DFT results

Compound & Symmetry & System & Functional & Remark & Result \\
\hline
La3Ge3Cl2 & C2/m & r2SCAN structure, axes b < c < a & PBEsol & without dispersion, so weakly bound layers or chains may lie too far apart & product ρλ of resistivity and mean free path (constant mean free path, from the conductivity's mean over directions) 52.6 ×10⁻¹⁶ Ω m² \\
amorphous hydrogenated silicon carbide (a-SiC:H) containing 42 at.% hydrogen (Si40C44H60 model) & - & reaction Si-C + HF → Si-F + H-C of one molecule with one Si-C bond, at one 1.9 Å bond picked for a low transition state, with the attacked Si bonded to 4 C, and the leaving C to 4 Si at angles of 84°, 104° and 136° to the bond & transition-state theory on r2SCAN+rVV10 & not checked against measurements; the glass is a bond-switching model; no tunnelling or back reaction & log10 of the prefactor in s⁻¹ (including the zero-point term, 25 °C) 12.9; log10 of the rate constant in s⁻¹ (once the molecule is beside the bond, 400 °C) 4.4; log10 of the rate per bond in s⁻¹ (in equilibrium with the gas at 1 bar, 400 °C) 1.5; log10 of the prefactor in s⁻¹ (including the zero-point term, 400 °C) 12.2; log10 of the rate constant in s⁻¹ (once the molecule is beside the bond, 900 °C) 7.5; log10 of the rate per bond in s⁻¹ (in equilibrium with the gas at 1 bar, 900 °C) 3.3 \\
gas-phase reaction SeH(OH) → Se + H2O & - & - & ωB97M-V//PBE0-D3(BJ) in PySCF & not checked against measurements & reaction enthalpy at 298 K 80.8 kJ/mol \\
CaCu5-type SrCu5 & - & (10-10) top surface, current in that plane and perpendicular to [0001], single crystal with fully diffuse surfaces & r2SCAN + a Boltzmann size-effect model & not checked against measurements; its bulk resistivity comes from a calculation that missed its lab check & square-wire resistivity at 295 K (5 nm wide) 35.8 μΩ cm; square-wire resistivity at 295 K (10 nm wide) 25.0 μΩ cm; square-wire resistivity at 295 K (20 nm wide) 19.3 μΩ cm \\
wurtzite zinc(II) oxide & - & Rh-on-Zn substitution, net spin 1 μB at charge +2 and 2 μB at charge +1 & r²SCAN & - & mass-weighted displacement ΔQ between the charge states (+2/+1) 2.48 amu^½ Å; largest displacement of an atom between the charge states (+2/+1) 0.22 Å \\
gaseous SiF3(OAc) & - & name: (acetato)trifluorosilane & ωB97M-V without VV10//ωB97X-D3(BJ) & - & dipole moment 3.16 D \\
zinc-blende SiGe & F-43m & Hg on Si's site, an ordered alloy, net spin 1 μB at charge -1 and 0 μB at charge -2 & DD-r2SCAN & such values missed their lab check & emission width at 0 K (electron capture at charge -1) 0.11 eV; emission width at 0 K (hole capture at charge -2) 0.05 eV \\
the aqueous cleavage of the Si-N bond of Si(OH)3-NHSiH3 (a cluster model of silicon nitride) by water (helped by HF) & - & 3 further explicit waters, etchant at 1 mol/L, associative path & LC-ωPBE-D3(BJ)/SMD//B3LYP-D4 & this method missed its lab check; the change with temperature is unreliable; ωB97M-V's Si-N barriers are far below those from measured etch rates & log10 of the Eyring rate per bond in s⁻¹ (80 °C, 1 mol/L of etchant) 3.4 \\